Calculated properties

r²SCAN+rVV10 run on initially bare MgO(100) with 0.7 O per 100 Å² replaced by S, surface area of 1.41 nm² per cell (remark: from a provisional projection) finished: mean ICOHP of the intact Mg–O back bonds before modification, for surface Mg bonded to 1 S of the added atoms = -1.36 eV, mean ICOHP of remaining magnesium–oxygen back bonds after the modification at surface Mg attached to 1 added S = -1.32 eV
r²SCAN+rVV10 run on hydroxylated α-Al2O3(1-102), with 4.1 terminal OH and 4.1 bridging OH per nm², after adsorbing 0.8 HCl per nm², 1.22 nm² cell (remark: from a provisional projection; the starting surface has a lower form) finished: mean ICOHP of the intact Al–O back bonds before modification, for surface Al bonded to 1 Cl of the added atoms = -4.15 eV, mean ICOHP of remaining aluminum–oxygen back bonds after the modification at surface Al attached to 1 added Cl = -4.42 eV
r²SCAN+rVV10 run on initially bare m-WO3(001) after adsorption of 5.5 HF/nm², surface area of 1.08 nm² per cell (remark: from a provisional projection) finished: mean ICOHP of the intact W–O back bonds before modification, for surface W bonded to 1 F of the added atoms = -7.01 eV, mean ICOHP of remaining tungsten–oxygen back bonds after the modification at surface W attached to 1 added F = -7.12 eV
r²SCAN+rVV10 run on SrO-terminated (001) surface of tetragonal SrTiO3, bare before adsorbing 7.4 HF per nm², surface area of 1.21 nm² per cell (remark: a rebuilt layer, which a real surface needn't reach; from a provisional projection) finished: mean ICOHP of the intact Ti–O back bonds before modification, for surface Ti bonded to 1 F of the added atoms = -4.44 eV, mean ICOHP of remaining titanium–oxygen back bonds after the modification at surface Ti attached to 1 added F = -4.91 eV
r²SCAN+rVV10 run on hexagonal La2O3(0001) dosed from the pristine state to 5.8 adsorbed HBr per nm², surface area of 1.20 nm² per cell (remark: a rebuilt layer, which a real surface needn't reach; from a provisional projection) finished: mean ICOHP of the intact La–O back bonds before modification, for surface La bonded to 2 Br of the added atoms = -3.37 eV, mean ICOHP of remaining lanthanum–oxygen back bonds after the modification at surface La attached to 2 added Br = -2.94 eV